DFT results

Crystal  Space group  System  Theory  Lowest zone-centre optic mode frequency (negative when imaginary) [cm-1]
Cd4Se3Te  P3m1  -3% uniaxial strain along [0001]  r²SCAN  23.89
CsO3Br  R3m  -  PET-OMAD-S (machine-learned potential)  67.59